DFT results

crystal; functional; Vickers hardness (empirical estimate) [GPa]; longitudinal speed of sound in a polycrystal [km/s]; transverse speed of sound in a polycrystal [km/s]; elastic Debye temperature [K]
zinc-blende Si₀.₅Sn₀.₅; GFN1-xTB (tight binding); 3.563; 4.636; 2.306; 255.3